First-principles data

Formula & Case & Functional & Remark & Result \\
\hline
low-density non-crystalline InGaZnO4 (mass density 4.75 g/cm³) & Zn atom (neighbours O at 1.89, 1.95, 2.00 and 2.01 Å; nearest metal Zn at 2.97 Å; 3.65 Å from the defect) at an O vacancy (charge +2; the missing O was bonded to 1 In, 1 Ga and 1 Zn; nearest metals Zn at 1.7 Å, In at 2.3 Å, Ga at 2.3 Å, Ga at 3.3 Å and Zn at 3.5 Å) & LAK ΔSCF on r²SCAN geometries & not checked against measurements; a learned potential made the glass; without the cell's charged background, about 0.2 eV higher per unit of positive charge & Zn 2p core-level binding energy shift relative to the Zn average in the defect-free film -0.06 eV \\
zinc monoxide (ZnO) & Li_{Zn}-V_{O} associate, charge +1, atom: Zn with 3 O at 1.89 to 1.90 Å, 2.4 Å from the defect & r²SCAN ΔSCF & such values missed their lab check, which had only other elements & binding-energy shift of the Zn 2p photoemission peak from its position in the defect-free material 1.38 eV; initial-state contribution to the Zn 2p core-level shift relative to the perfect crystal 1.60 eV; final-state term of the Zn 2p CLS (referenced to the defect-free bulk) -0.22 eV \\
amorphous oxide with a metal composition of In:Ga:Zn = 1:1:4 & Zn atom (with a share of the trapped electrons; neighbours O at 1.98, 2.00 and 2.02 Å; nearest metal Zn at 2.52 Å; 1.86 Å from the defect) at an O vacancy (charge 0; the missing O was bonded to 4 Zn; nearest metals Zn at 1.5 Å, Zn at 1.8 Å, Zn at 1.9 Å, Zn at 3.2 Å and Zn at 3.3 Å) & HSE06 ΔSCF on r²SCAN geometries & not checked against measurements; a learned potential made the glass & Zn 2p core-level binding energy shift relative to the Zn average in the defect-free film -0.14 eV \\
amorphous InZnO_x (In/Zn = 1/5) & metal with a share of the trapped electrons at an O vacancy (charge 0) & r²SCAN ΔSCF & not checked against measurements; a learned potential made the glass; some sites may ionize in a larger cell & Zn 2p binding energy minus its mean over Zn atoms in the defect-free film, highest of 9 sites where the atom in question is Zn 0.73 eV; Zn 2p ΔBE spread (1σ over the 9 selected sites that are Zn) 0.37 eV \\
amorphous In-Ga-Zn oxide (In:Ga:Zn = 2:2:1) & nearest metal to an H on metal at interstitial H (charge -1) & r²SCAN ΔSCF & not checked against measurements; a learned potential made the glass; without the cell's charged background, about 0.2 eV higher per unit of positive charge; some sites include a lasting rearrangement of the glass; most sites probably have a lower form & lower end of the range of Zn 2p binding-energy shifts ΔE_b at 7 Zn sites (zero at the Zn mean of the film without defects) -0.35 eV; Zn 2p binding energy minus its mean over Zn atoms in the defect-free film, highest of 7 sites where the atom in question is Zn 0.72 eV \\
amorphous oxide with a metal composition of In:Ga:Zn = 1:1:2 & Zn atom (with a share of the trapped electrons; neighbours O at 1.97, 2.00 and 2.01 Å; nearest metal In at 2.53 Å; 2.34 Å from the defect) at an O vacancy holding one H (charge -1; as H on metal; the missing O was bonded to 1 In, 1 Ga and 2 Zn; nearest metals Zn at 2.1 Å, In at 2.3 Å, Zn at 2.3 Å, Ga at 2.5 Å and Ga at 3.4 Å) & LAK ΔSCF on r²SCAN geometries & not checked against measurements; a learned potential made the glass; metals trap two of the electrons, and in HSE06 such forms are almost never as stable as charge +1; includes a lasting rearrangement of the glass; without the cell's charged background, about 0.2 eV higher per unit of positive charge & Zn 2p core-level binding energy shift relative to the Zn average in the defect-free film 0.06 eV \\
amorphous InZnO_x (In/Zn = 1/1) & Zn atom (neighbours O at 1.91, 1.93 and 2.04 Å; H at 1.70 Å; nearest metal Zn at 2.97 Å; 1.7 Å from the defect) at an O vacancy holding two H (charge +2; as one H on metal and a hydroxyl; the missing O was bonded to 3 In and 1 Zn; nearest metals Zn at 1.9 Å, In at 2.2 Å, In at 2.2 Å, In at 2.7 Å and Zn at 3.3 Å) & HSE06 ΔSCF on r²SCAN geometries & not checked against measurements; a learned potential made the glass; the structure isn't a minimum in HSE06; without the cell's charged background, about 0.2 eV higher per unit of positive charge & Zn 2p core-level binding energy shift relative to the Zn average in the defect-free film 0.47 eV \\
amorphous oxide with a metal composition of In:Ga:Zn = 2:1:2 & Zn atom (with a share of the trapped electrons; neighbours O at 1.94, 2.00 and 2.04 Å; nearest metal Zn at 2.46 Å; 4.22 Å from the defect) at interstitial H (charge -1; as a hydroxyl; nearest metals Ga at 2.4 Å, Zn at 2.4 Å, Zn at 2.6 Å, Zn at 2.7 Å and Zn at 2.9 Å) & HSE06 ΔSCF on r²SCAN geometries & not checked against measurements; a learned potential made the glass; metals trap two of the electrons, and in HSE06 such forms are almost never as stable as charge +1; includes a lasting rearrangement of the glass; without the cell's charged background, about 0.2 eV higher per unit of positive charge & Zn 2p core-level binding energy shift relative to the Zn average in the defect-free film 0.07 eV \\
amorphous In-Ga-Zn oxide (In:Ga:Zn = 2:1:1) & metal with a share of the trapped electrons at an O vacancy (charge 0) & LAK ΔSCF on r²SCAN geometries & not checked against measurements; a learned potential made the glass; some sites may ionize in a larger cell & Zn 2p binding energy minus its mean over Zn atoms in the defect-free film, highest of 5 sites where the atom in question is Zn 0.48 eV; Zn 2p ΔBE spread (1σ over the 5 selected sites that are Zn) 0.32 eV \\
elemental silicon (Si) & B_{Si}-Zn_{Si} associate, charge -1, atom: Zn with 3 Si at 2.33 Å and 1 B at 2.98 Å, part of the defect & HSE06 ΔSCF on r²SCAN geometries & such values missed their lab check, which had only other elements; one k-point can split like atoms by about 0.3 eV & Zn 2p core-level binding energy shift relative to substitutional Zn on the Si site in charge state -2 0.93 eV \\
amorphous oxide with a metal composition of In:Ga:Zn = 1:2:1 & Zn atom (neighbours O at 1.94, 1.97, 2.15 and 2.43 Å; H at 1.66 Å; nearest metal Zn at 2.97 Å; 1.66 Å from the defect) at an O vacancy holding one H (charge -1; as H on metal; the missing O was bonded to 1 In, 1 Ga and 1 Zn; nearest metals In at 2.0 Å, Zn at 2.1 Å, Ga at 2.6 Å, Ga at 3.2 Å and Zn at 3.5 Å) & LAK ΔSCF on r²SCAN geometries & not checked against measurements; a learned potential made the glass; metals trap two of the electrons, and in HSE06 such forms are almost never as stable as charge +1; includes a lasting rearrangement of the glass; without the cell's charged background, about 0.2 eV higher per unit of positive charge & Zn 2p core-level binding energy shift relative to the Zn average in the defect-free film 0.21 eV \\
amorphous oxide with a metal composition of In:Ga:Zn = 5:1:6 & nearest metal to an H on metal at an O vacancy holding one H (charge +1) & LAK ΔSCF on r²SCAN geometries & not checked against measurements; a learned potential made the glass; without the cell's charged background, about 0.2 eV higher per unit of positive charge; some sites include a lasting rearrangement of the glass & Zn 2p ⟨ΔE_b⟩ over 4 Zn sites (zero at the mean Zn binding energy of the film without defects) 0.21 eV; lower end of the range of Zn 2p binding-energy shifts ΔE_b at 4 Zn sites (zero at the Zn mean of the film without defects) 0.06 eV; Zn 2p binding energy minus its mean over Zn atoms in the defect-free film, highest of 4 sites where the atom in question is Zn 0.34 eV \\